Computed values

Task: estimate the GGA-PBEsol result for Cd substituting for Ag in Ag [Fm-3m] (1 in 27) (remark: doubtful).
Answer: density of states N(E) averaged over approximately E_F ± 0.4 eV 0.286 states/eV per atom

Q: What does r²SCAN give for the (110) surface of RuIr [P4/mmm] (7.6 Å film)?
A: The density of states N(E) averaged over approximately E_F ± 0.2 eV is 1.083 states/eV per atom.

Task: estimate the AM05 result for Zn6Se2STe3 [#157].
Answer: m_h* (harmonic average over directions) 0.232 m_0 and highest phonon frequency at q = 0 for the cell used in the calculation 297.9 cm⁻¹

Measurements on bulk In (I4/mmm) find a band gap of 0 eV (a metal, no gap).
Task: estimate the GGA-PBEsol result for the (100) surface plane of indium metal [#139] (t_film = 13.4 Å).
Answer: calculated band gap 0.00 eV

Task: estimate the PW91 result for the (110) surface of TiMg [Pm-3m] (7.1 Å film).
Answer: calculated band gap 0.00 eV

Q: What does LDA give for the (110) surface plane of elemental cadmium [#139] (t_film = 13.6 Å)?
A: The density of states N(E) averaged over approximately E_F ± 0.2 eV is 0.303 states/eV per atom.

Task: estimate the HSE06@PBE result for ordered W0.5Mo0.5O3 [#38].
Answer: calculated band gap 1.81 eV

Task: estimate the PET-OMat-S (machine-learned potential) result for InGaSbBi [R3m] (remark: without LO-TO splitting).
Answer: ω_max(Γ) 173 cm⁻¹

Q: What does r²SCAN give for As3SbSe3Te3 [P1]?
A: The calculated largest spacing between adjacent energy levels near the Fermi level is 0.222 eV and the calculated energy gap between occupied and unoccupied states is 0.222 eV.

Task: estimate the PET-OMat-S (machine-learned potential) result for the (010) surface plane of MoTi3N2 [#44] (t_film = 8.3 Å).
Answer: surface energy σ 1.79 J m-2

Task: estimate the LDA result for a neutral N vacancy (V_N) in molybdenum mononitride [#194] (32-atom supercell at -0.8% equibiaxial strain parallel to (0001), Mo-rich growth conditions) (remark: doubtful: it includes the strain energy of another functional's geometry).
Answer: energy of formation 0.54 eV

Task: estimate the GGA-PBEsol result for CdPbTe2 [#166].
Answer: elastic stiffness constant C44 23.76 GPa, Poisson's ratio (Voigt–Reuss–Hill average) 0.333, polycrystalline P-wave velocity 3.074 km/s, aggregate shear-wave velocity V_S 1.538 km/s and Debye characteristic temperature from elastic data 165.6 K